Calculated properties

With r2SCAN+rVV10, we obtain for C10H14Cl2CoN2O2 in P-1 a C44 of 5.9 GPa, a C55 of 9.0 GPa, a C66 of 7.2 GPa, a C14 of 1.0 GPa, a C15 of -2.8 GPa and a C16 of 0.4 GPa. With r2SCAN+rVV10, we obtain for C18H10Cl8CuF4N2S2 in P-1 an average spin moment m_s per Cu site including the moments it induces of 1 μ_B. Calculations on TiCuAuZn in F-43m with r2SCAN yield a spectral reflectance R(λ) at 450 nm of 41 %, a spectral reflectance R(λ) at 550 nm of 39 %, a spectral reflectance R(λ) at 633 nm of 47 % and a spectral reflectance R(λ) at 650 nm of 47 %. With r2SCAN+rVV10, we obtain for AuGeSb in C2 a solar absorptivity of the opaque material of 46 %, a fraction of daylight transmitted by a 10-nm-thick film of 12 %, a bandwidth of hyperbolic dispersion of 0.00 eV and a mean ε2 over 800–2500 nm (interband only, no Drude term) of 15. With r2SCAN, we obtain for the Mössbauer signal from 155Gd nuclei in Gd5O12Pd2 in C2/m a ⟨δ⟩ relative to the SmPd3 source of 0.49 mm/s. Calculations on Cr2Li3PaTe6 in C2/m with r2SCAN+rVV10 yield a nearest-neighbour Cr–Te distance of 2.85 Å, a nearest-neighbour Li–Te distance of 2.86 Å and a nearest-neighbour Pa–Te distance of 3.02 Å. With GW (G0W0 from r2SCAN), we obtain for Bi6O12Se in R-3 a calculated E_g of 3.30 eV. Calculations on Ag2BiZn in P4/mmm with r2SCAN yield a partial DOS of Ag 4d states at E_F per eV and Ag atom of 0.034, a partial DOS of Zn 3d states at E_F per eV and Zn atom of 0.003, a partial DOS of Bi 6s states at E_F per eV and Bi atom of 0.027 and a partial DOS of Bi 6p states at E_F per eV and Bi atom of 0.41. With r2SCAN+rVV10 shifted to the HSE06 gap, we obtain for C12H14O2S in P21 a direct absorption onset at α = 1 μm⁻¹ of 3.65 eV, a calculated onset–gap separation (E_onset − E_gap) of 0.11 eV, a direct absorption onset at α = 10 μm⁻¹ of 4.73 eV, a direct absorption coefficient at 589 nm of 0.00 per μm and a photovoltaic efficiency limit of a 0.5 μm film from direct optical transitions of 0.7 %. Calculations on AuCa3Zn8 in R3m with r2SCAN yield a mean ε2 over 800–2500 nm (interband only, no Drude term) of 57. Calculations on ScCo3P2 in C2/m with r2SCAN (remark: metallic, and in good metals electrons carry most of the heat) yield a B/G ratio of 1.77, a longitudinal wave velocity of 7.46 km s⁻¹, a shear sound velocity of 4.24 km s⁻¹, a mean sound speed of 4.71 km s⁻¹, a T_D of 612 K and a minimum lattice thermal conductivity of 1.7 W m-1 K-1. Calculations on MgO10Si4Sn in P4/ncc with r2SCAN yield a calculated E_g of 3.67 eV.